{"formula": "wurtzite-type Al0.67Sc0.33N with yttrium substituted on 8.33% of the cation sites", "case": "(0001)-oriented film at 0% biaxial strain, single Al28Sc16Y4N48 special quasirandom structure, monodomain", "xc": "PBEsol", "remark": "not checked against measurements", "piezoelectric modulus e33 [C/m2]": 2.80, "piezoelectric modulus e31 [C/m2]": -0.77, "piezoelectric modulus e15 [C/m2]": -0.27, "e31,f piezoelectric coefficient of a substrate-clamped film [C/m2]": -2.90}
{"formula": "Ga- and Nb-codoped o-Hf0.5Zr0.5O2 (Pca2₁), Ga at 12.5% and Nb at 12.5% of the cation sublattice", "case": "fully relaxed (zero stress), one Hf12Zr12Ga4Nb4O64 SQS realization, single ferroelectric domain, Voigt axes 1 ∥ long lattice vector and 3 ∥ P counted from fluorite", "xc": "r2SCAN+rVV10", "remark": "not checked against measurements; functionals disagree widely", "piezoelectric modulus e33 [C/m2]": -2.10}